Compound  Case  Functional  off-center displacement of Sr (charge state +1) [Å]  r_min(Sr–O), charge state q = 0 [Å]  off-center displacement of Sr (charge state 0) [Å]
rutile SnO2  strontium-for-tin substitution  HSE06  0.60  2.29  0.44